First-principles data

Within optB88-vdW//rev-vdW-DF2, the H-transfer step from adsorbed CH3C to the Mo(321) surface, CH3C* → CH2C* + H* (remark: not checked against measurements) is found to have a reaction energy (each species adsorbed separately) of -0.53 eV.
Within rev-vdW-DF2, the H-transfer step from adsorbed CH3CH to the Ru(10-11) surface, CH3CH* → CH2CH* + H* (remark: not checked against measurements) is found to have a reaction energy (each species adsorbed separately) of -0.26 eV.
The reaction C5HF6O2* + H2 → Hhfac + H* at a full inhibitor layer of hexafluoroacetylacetone (enol) (bound by Hhfac → C5HO2F6* + ½ H2; 2.7 per nm²) on clean Cu(111) (A = 1.48 nm² per cell) was studied in optB88-vdW//r²SCAN+rVV10 (remark: r2SCAN+rVV10 missed its lab check on layers' densities and losses), where its reaction energy (from the separated reactants to the adsorbed products) equals -0.28 eV, its reaction energy (from the separated reactants to the separated products) equals 0.75 eV, its reaction energy (from the separated reactants to the separated products, with the surface annealed) equals 0.70 eV and its desorption energy of the gaseous product equals 1.02 eV.
Within rev-vdW-DF2//r²SCAN+rVV10, the reaction Hf(NEtMe)4 → HfC12H32N4(H)* (in which the surface's O-H bond parts, with what it took from the surface in brackets; Hf(NEtMe)4 = tetrakis(ethylmethylamido)hafnium) at a full inhibitor layer of aniline (bound by aniline + OH* → C6H6N* + H2O; 4.2 per nm²) on a-HfO2 (6.7 OH/nm²) (A = 1.19 nm² per cell) (remark: not checked against measurements; a product has no bond to the surface, and might desorb; a surface atom is drawn up, over an unknown barrier; one patch of a glass that a learned potential made) is found to have a reaction energy (from the separated reactants to the adsorbed products) of 0.86 eV.